Calculated properties

Within r²SCAN+U, Mg2ZnNiO4 [P2/m] is found to have a shear modulus of 108 GPa, an E of 271 GPa, a transverse contraction ratio of 0.25, a theoretical density of 5.25 g/cm3, a bulk modulus −V(∂P/∂V) of 184 GPa and a universal anisotropy index A^U of 0.12. Within r²SCAN, La5Pt3 [P63/mcm] is found to have an occupation n_5d per La atom of 2.2, a centre of gravity of the occupied La 5d states with respect to the Fermi energy of -2.08 eV, an occupation n_4f per La atom of 0.2, a centre of gravity of the occupied La 4f states with respect to the Fermi energy of -2.09 eV, an occupation n_5d per Pt atom of 8.9 and a centre of gravity of the occupied Pt 5d states with respect to the Fermi energy of -3.54 eV. SrCaMg2 [P4/mmm] was studied in r²SCAN, where its elastic constant C11 equals 31.3 GPa, its elastic constant C12 equals 20.1 GPa, its elastic constant C13 equals 18.3 GPa, its elastic constant C33 equals 34.0 GPa, its elastic constant C44 equals 23.0 GPa and its elastic constant C66 equals 25.2 GPa. CuZn2AlS4 [I-42m] was studied in r²SCAN, where its ⟨V_Bader⟩(Cu) equals 14.1 Å3, its ⟨V_Bader⟩(Zn) equals 12.9 Å3, its ⟨V_Bader⟩(Al) equals 5.3 Å3 and its ⟨V_Bader⟩(S) equals 26.6 Å3.